crystal, symmetry, case, theory, remark, ⁶⁹Ga isotropic hyperfine coupling [MHz], "b(⁶⁹Ga) (axial hf term, A∥ = a + 2b) [MHz]"
GaAs, -, "H-vacancy pair (Hᵢ–V_As), charge -1, spin 1/2, about C1 symmetry, nucleus: Ga with 4 As at 2.45 to 2.46 Å, 4.14 Å from the atom with the most spin", hybrid DFT (HSE06), this charge is never the stable one; the isotropic part lacks core polarization, 116, 7.15
monoclinic Ga₂O₃, -, "vacancy-Ge pair (V_Ga–Ge_Ga), charge -1, spin 1/2, on the Ga site with 4 O at a mean 1.84 Å and the Ga site with 4 O at a mean 1.84 Å, about Cs symmetry, nucleus: Ga with 6 O at 1.91 to 2.12 Å, 2.01 Å from the atom with the most spin", hybrid DFT (HSE06), this charge is never the stable one; the isotropic part lacks core polarization, -79.2, 0.72
ZnGaInO₄, #10, "O-site N (N_O), Ga and Zn ordered in rows, charge +1, spin 1, on the O site with 2 Ga and 2 Zn at a mean 1.99 Å, about Cs symmetry, nucleus: Ga with 4 O at 1.87 to 2.19 Å and 1 N at 1.95 Å, 1.95 Å from the atom with the most spin", PBEsol on HSE06 geometries, this charge is never the stable one; the isotropic part lacks core polarization, -81.8, 0.81
GaN, -, "vacancy-F pair (V_Ga–F_N), charge +2, spin 3/2, about Cs symmetry, nucleus: Ga with 4 N at 1.93 to 1.94 Å, 1.94 Å from the atom with the most spin, mean of 2 alike", PBEsol on HSE06 geometries, a state with opposed spins is lower; the ground state is unsure; the isotropic part lacks core polarization, -29.2, 1.12